Computed values

ErMo3 (Fm-3m) was studied in DFT (r2SCAN), where its heat of formation equals 0.32 eV per atom.